## GaIr4Mn in P-6m2
r²SCAN, by a search for non-collinear orders results
net moment with spins free to turn: 0.00 μB per formula unit